{"compound": "amorphous In-Zn oxide (In:Zn = 1:3)", "system": "O atom (bonded to 1 In and 3 Zn; 3.55 Å from the defect) at an O vacancy (charge 0; the missing O was bonded to 2 In and 1 Zn; nearest metals Zn at 1.2 Å, In at 1.9 Å, In at 2.1 Å, Zn at 3.2 Å and Zn at 3.4 Å)", "method": "LAK on r²SCAN geometries", "remark": "such values missed their lab check; a learned potential made the glass; the sign means little, as η is near 1", "¹⁷O C_Q [MHz]": -1.95}